{"compound": "defect chalcopyrite manganese gallium sulfide", "system": "start: r²SCAN", "method": "DFT (r²SCAN)", "starting DFT (r2SCAN) gap for G0W0 [eV]": 2.54}
{"compound": "SrFeTeO6", "space_group": "C2", "system": "start: r²SCAN", "method": "DFT (r²SCAN)", "starting DFT (r2SCAN) gap for G0W0 [eV]": 0.86}